cubic HfIn3N4 [Pm-3m] by PBEsol => longitudinal speed of sound in a polycrystal 5.357 km/s, transverse speed of sound in a polycrystal 2.673 km/s, elastic Debye temperature 383.1 K